Within r²SCAN, ordered Sn0.5Ge0.25Si0.25O2 [P2/m, no. 10] is found to have a unit-cell parameter a of 4.530 angstrom, a length of lattice vector b of 2.995 angstrom, a cell parameter along the c axis of 9.076 angstrom, a mass per unit volume of 6.287 g/cc and a mean distance to the closest neighbouring atom of 1.876 angstrom. MgGeSb2 [Pna2_1, no. 33] was studied in PBE0@PBE, where its computed lowest direct bandgap equals 1.608 eV.